DFT results

- CH3CH2CH2CH3 on the Al/Ir-terminated (110) surface of IrAl: r²SCAN+rVV10//rev-vdW-DF2 (remark: the same calculation in rev-vdW-DF2 missed its lab check on binding energies) Gibbs adsorption energy within the harmonic approximation at 200 °C and 10 Pa 0.61 eV, Gibbs adsorption energy within the harmonic approximation at 300 °C and 10 Pa 0.84 eV, Gibbs adsorption energy within the harmonic approximation at 400 °C and 10 Pa 1.06 eV
- amorphous HfO2 with 6.7 OH/nm², reaction O-H* + Hf(OtBu)4 → O-Hf(OtBu)3* + tBuOH (Hf(OtBu)4 = tetrakis(tert-butoxo)hafnium) at a full inhibitor layer of butanethiol (bound by BuSH + OH* → C4H9S* + H2O; 3.3 per nm²), 1.19 nm² cell: r²SCAN+rVV10 (remark: a surface atom is drawn up, over an unknown barrier; an unconfirmed saddle; one patch of a glass that a learned potential made) shorter of the two H-O distances involved in the reaction at the transition state 1.21 Å, d_long(H-O) of the reacting pairs at the TS 1.23 Å, shorter of the two Hf-O distances involved in the reaction at the transition state 2.16 Å, d_long(Hf-O) of the reacting pairs at the TS 2.35 Å
- wurtzite gallium(III) nitride, Au atom occupying a Ga lattice site, net spin 3 μB at charge +1 and 2 μB at charge 0: r2SCAN (remark: such barriers missed their lab check, and real ones can be far lower) electron capture barrier from Marcus theory (initial charge state +1) 1.44 eV, ΔEb for h⁺ capture (Marcus), initial charge state 0 0.00 eV
- zinc-blende AlAs (space group F-43m), vacancy of As next to interstitial H, charge -2, Cs symmetry, local vibrational mode: the highest of 4, mainly a stretch of Al-H: r2SCAN fraction of the mode's kinetic energy localized on the defect's H atom 0.98, vibration angle of the defect's H atom from a ⟨111⟩ direction 10 degrees
- a-In–Ga–Zn–O with cation ratio In:Ga:Zn = 1:1:2, O atom (neighbours Zn at 1.90 Å (which has 4 O), Zn at 1.96 Å (4 O), In at 2.10 Å (5 O), Zn at 2.13 Å (4 O); 2.4 Å from the defect) at interstitial H (charge 0; as H on metal; nearest metals Zn at 1.7 Å, In at 2.2 Å, Zn at 2.4 Å, Zn at 2.6 Å and Zn at 3.2 Å): r2SCAN (remark: a learned potential made the glass; the structure isn't a minimum in HSE06; this form is never the stable one in HSE06) ¹⁷O Fermi contact term -47.9 MHz, principal value of A(¹⁷O) with the smallest magnitude -27.8 MHz, principal ¹⁷O hyperfine coupling constant of intermediate magnitude -28.2 MHz, largest-magnitude principal value of the ¹⁷O hyperfine tensor -87.6 MHz
- monolayer of GeS isostructural with SnS, relaxed from a polar start: PBEsol (remark: not checked against measurements) armchair lattice parameter aac 4.031 Å, lattice constant along the zigzag (ZZ) axis 3.736 Å, vertical distance between the topmost and bottommost atoms 2.42 Å, polar metal displacement (armchair direction) 0.348 Å, in-plane 2D electric polarization 366 pC/m, effective charge per metal atom averaged over the polar displacement 4.9 e
- interstitial Sb solute atom in hydrogenated amorphous silicon carbonitride SiCN:H (39% H), Fermi level at mid-gap: r2SCAN (remark: not checked against measurements; the glass is a bond-switching model) stable charge state q 0.00 e
- alpha-quartz silicon dioxide (space group P3_221, trigonal), O vacancy adjacent to a B atom occupying a Si lattice site, net spin 1 μB at charge 0 and 0 μB at charge -1: HISS (remark: the pair isn't bound at some charges; one vibration describes it poorly; such barriers missed their lab check, and real ones can be far lower) Eb,n (classical, CC diagram, q = 0 before capture) 0.38 eV, electron capture barrier from Marcus theory (initial charge state 0) 0.01 eV, ΔEb for hole capture, q = -1 (classical, from potential energy curves along the configuration coordinate) 2.12 eV, ΔEb for h⁺ capture (Marcus), initial charge state -1 1.17 eV
- a-In–Ga–Zn–O with cation ratio In:Ga:Zn = 4:1:1, Zn atom (bonded to 5 O; to 4 O without the defect; 2.72 Å from the defect) at interstitial H (charge +1; as a hydroxyl; nearest metals Ga at 2.5 Å, In at 2.5 Å, In at 2.5 Å, Zn at 2.7 Å and In at 3.3 Å): r2SCAN (remark: such values missed their lab check; a learned potential made the glass; the sign means little, as η is near 1) ⁶⁷Zn quadrupolar coupling constant C_Q 25.0 MHz, electric-field-gradient (EFG) asymmetry η 0.94
- CNH2(a) → NH2(a) + C(a) on Rh(111) precovered with 4.0 × 10¹⁴ C atoms/cm², 1.01 nm² cell: harmonic transition-state theory on optB88-vdW//rev-vdW-DF2 (remark: the same calculation in rev-vdW-DF2 missed its lab check on clean surfaces' barriers; the layer rearranges into a higher form than its reference, and a lower one may exist) base-10 logarithm of the forward reaction rate constant in s⁻¹ at 200 °C -8.0, base-10 logarithm of the forward reaction rate constant in s⁻¹ at 300 °C -4.4, base-10 logarithm of the forward reaction rate constant in s⁻¹ at 400 °C -1.9, log₁₀(k_−1/s⁻¹), reverse step, per site with θ = 1 for each reacting adsorbate, T = 300 °C 4.5
- Si(CH3)3/Co(0001) adsorption system: r²SCAN+rVV10//rev-vdW-DF2 (remark: the same calculation in rev-vdW-DF2 missed its lab check) E_form (ref. CH4(g), SiH4(g), H2(g)) -0.27 eV
- gas-phase dissociative ionization e⁻ + SiH2(OEt)2 → SiH(OEt)2 + H⁺ + 2 e⁻: ωB97M-V//ωB97X-D3(BJ) (remark: not checked against measurements) thermodynamic threshold (T = 0 K) 17.52 eV
- dissociation of adsorbed cyclo[CH(CH2CH3)CH2CH2CH2CH2] into cyclo[C(CH2CH3)CH2CH2CH2CH2]* and H* on Ru(0001): harmonic transition-state theory on RPBE//rev-vdW-DF2 (remark: the reactant is unbound in this method, so this means little) base-10 logarithm of the forward reaction rate constant in s⁻¹ at 200 °C -0.3, base-10 logarithm of the forward reaction rate constant in s⁻¹ at 300 °C 1.9, base-10 logarithm of the forward reaction rate constant in s⁻¹ at 400 °C 3.5
- the aqueous equilibrium C6H5NO2 ⇌ C6H4NO2⁻ + H⁺, ligand, in any protonation state: picolinate: ωB97M-V/C-PCM//B3LYP-D4 with no outer waters and a literature proton hydration energy (remark: the same calculation in ωB97M-V/SMD missed its lab check) acid ionization constant (pK_a) at 25 °C 6.8
- amorphous Hf2Si2O5N2, reaction Hf-O + HF → Hf-F + H-O of one molecule with one Hf-O bond, at one 2.04 Å bond picked for a low transition state, with the attacked Hf bonded to 2 N and 3 O, and the leaving O to 3 Hf at angles of 100° and 143° to the bond: r²SCAN+rVV10 (remark: this method missed its lab check on reaction energies; a learned potential made the glass; the search is unsure in glasses with a metal; the attacked bond doesn't fully break) reaction free energy ΔG (T = 25 °C, p = 1 bar for each gas) -0.64 eV, reaction free energy ΔG (T = 400 °C, p = 1 bar for each gas) -0.11 eV, reaction free energy ΔG (T = 900 °C, p = 1 bar for each gas) 0.55 eV
- clean W(110), reaction Mo(NMe2)4 → Mo(NMe2)3* + NMe2* (Mo(NMe2)4 = tetrakis(dimethylamido)molybdenum) at a full inhibitor layer of acetic acid (bound by AcOH → C2H3O2* + ½ H2; 7.4 per nm²), less one molecule per cell,, 1.48 nm² cell, gas at 10 Pa: transition-state theory on optB88-vdW//r²SCAN+rVV10 (remark: not checked against measurements; from a constrained structure, not a true saddle; the inhibitors move aside, over an unknown barrier; with estimated vibrations) log10 of the rate constant from the adsorbed state in s⁻¹ at 250 °C -32.3
- indium-doped wurtzite AlN (16.7% of cation sites), (0001) film at -3% biaxial strain, one quasi-random Al40In8N48 cell: LDA (remark: not checked against measurements) low-frequency dielectric constant for E ⊥ c, clamped cell 8.28, static relative permittivity εr along c at constant strain 9.58
- dinickel silicide (111) (space group Pnma, orthorhombic), outer planes as cut: Ni2/Si/Si/Ni at depths of 0.0/0.2/0.4/1.0 Å, axes: 5.0 × 3.7 × 7.0 Å: optB88-vdW//rev-vdW-DF2 (remark: not checked against measurements) vacuum work function 4.86 eV [experiment: Ni2Si (Pnma): work function 4.94 eV]
- H at an interstitial site in amorphous In-Ga-Zn oxide (In:Ga:Zn = 2:2:1 at. ratio), charge -1, as a hydroxyl whose O is bonded to Ga at 1.87 Å, In at 2.21 Å, with the next O 2.04 Å from H: r2SCAN (remark: a learned potential made the glass; this method's wavenumbers just missed their lab check) O-H stretching mode frequency (harmonic) 3526 cm-1, O-H bond length 0.978 Å, H Bader charge 0.63 e
- polar orthorhombic (Pca21) ZrO2 with Ga on 6.25% of the cation sites and compensating vacancies on 1.56% of the O sites, (001) film at +3% biaxial strain, one quasi-random Zr30Ga2O63 cell, single domain, axis 1 the long one and 3 along the polarization as counted from fluorite: PBEsol (remark: not checked against measurements; the polar phase is strongly distorted) clamped-film piezoelectric coefficient d33,f along the film normal -6.84 pm/V
- Pt2Al3 (space group P-3m1, trigonal), Al self-interstitial: r²SCAN + transition-state theory with r²SCAN vibrations (remark: this method missed its lab check on diffusion in compounds) log₁₀(Dd / cm² s⁻¹) of the defect itself at 300 °C, perpendicular to the c axis -12.4
- amorphous WO3 with 4.1 OH per nm² (a model of tungsten's native oxide), reaction BuPO3H2 → PC4H11O3(H)* (in which the surface's O-H bond parts, with what it took from the surface in brackets; BuPO3H2 = butylphosphonic acid), 1.46 nm² cell: r²SCAN+rVV10 (remark: one patch of a glass that a learned potential made) length of the new O-H bond in the product 1.05 Å
- interstitial N at the (011) twin boundary in MnP-type NiSi, 3.01 solute atoms per nm²: PBEsol + Landauer transport (remark: the same calculation in r2SCAN missed its lab check on pure metals' clean boundaries; the solute changed the boundary's structure; may not be converged) ΔγGB (specific resistance change from the clean GB) 0.080 fΩ m², specific resistance 1.86 fΩ m², mean electron reflection probability 51.5 %, Landauer conductance per unit area 0.2765 ×10¹⁵ S/m²
- Mo(110) with its terrace covered by 8.0 F per nm², etch step *MoF4 + *F → MoF5(g) (the Mo is an adatom, and takes F from the terrace), 1.12 nm² cell: rev-vdW-DF2//r²SCAN+rVV10 (remark: not checked against measurements; its electronic state is in doubt) reaction energy to the most stable adsorbed product state found 0.34 eV
- Zr4Al3 (space group P6/mmm, hexagonal), 0.2 at.% excess Al: RPBE + transition-state theory with r²SCAN vibrations (remark: the same calculation in r2SCAN missed its lab check on diffusion in compounds; leaves out a mechanism that could be faster; a lower path may exist) Arrhenius activation energy of the c-axis mass-transport diffusion coefficient of complete formula units (not a tracer coefficient) at 300 °C 4.15 eV, base-10 logarithm of the formula-unit diffusion coefficient for net, non-tracer transport parallel to c, in cm²/s, at 100 °C -56.0, base-10 logarithm of the formula-unit diffusion coefficient for net, non-tracer transport parallel to c, in cm²/s, at 300 °C -36.4, base-10 logarithm of the formula-unit diffusion coefficient for net, non-tracer transport parallel to c, in cm²/s, at 400 °C -31.0
- the aqueous cleavage of the P-O bond of [PH(O)2-OCH2CH3]⁻ by acid hydrolysis with H3O⁺, 3 further explicit waters, etchant at 1 mol/L, direct path with no adduct: ωB97M-V/SMD//B3LYP-D4 (remark: this method missed its lab check) gas-phase electronic component of the free-energy barrier at 25 °C -423.9 kJ mol⁻¹, implicit solvation contribution to the free energy barrier at 25 °C 458.9 kJ mol⁻¹, ΔZPE‡ at 25 °C 12.5 kJ mol⁻¹, thermal enthalpy contribution to ΔG‡ at 25 °C -2.9 kJ mol⁻¹, entropic barrier −TΔS‡ at 25 °C 58.5 kJ mol⁻¹
- P21/c HfO2 co-doped with 12.5% La and 6.25% Ce on the cation sublattice, charge-compensated by vacancies on 3.12% of O sites, stress-free, one quasi-random Hf26La4Ce2O62 cell: r²SCAN+rVV10 Bader charge of La (average) 2.15 e, Bader charge of Hf (average) 2.71 e, Bader charge of Ce (average) 2.38 e, Bader charge of O (average) -1.35 e
- Lu5Pb3 (space group P6_3/mcm, hexagonal), r2SCAN structure: HSE06 + Boltzmann transport with a constant relaxation time (remark: the same calculation in r2SCAN missed its lab check on Hall coefficients for a constant mean free path) ordinary low-field Hall coefficient RH for B ∥ a at 295 K (negative for electrons) -17.1 ×10⁻¹⁰ m³/C, low-field ordinary RH (295 K, H ∥ c) -2.67 ×10⁻¹⁰ m³/C, directionally averaged low-field Hall coefficient R0 at T = 295 K -12.3 ×10⁻¹⁰ m³/C
- Mo(NtBu)2(NMe2)2 adsorbed on bare Cu2O(111), coverage 0.81 per nm², intact: rev-vdW-DF2//r²SCAN+rVV10 (remark: not checked against measurements) adsorption energy E_ads (negative = exothermic) -2.91 eV
- trinickel aluminide (space group Pm-3m, cubic), bound C–vacancy pair, with the vacancy on the Ni site,, C next to 5 Ni, including the vacancy's formation, C taken from diamond, removed Ni referred to the pure element: r²SCAN+rVV10 on rescaled r²SCAN geometries (remark: not checked against measurements; run without spin, though r2SCAN would give the crystal moments) E_sol (no ZPE) 1.21 eV
- an isolated pair of neutral Ni and Os atoms, lowest electronic state found, head-on collision, by centre-of-mass energy: scalar-relativistic MP2 (remark: not checked against measurements; lacks spin-orbit coupling, which matters here; far from CCSD(T), as second order isn't enough) minimum internuclear distance at a collision energy of 10 eV 1.464 Å
- electron-attachment-induced cleavage of vapor-phase CoH2 into neutral CoH and the atomic hydrogen anion: CCSD(T)//ωB97X-D3(BJ) (remark: not checked against measurements; spin-contaminated) thermodynamic threshold (T = 0 K) 1.81 eV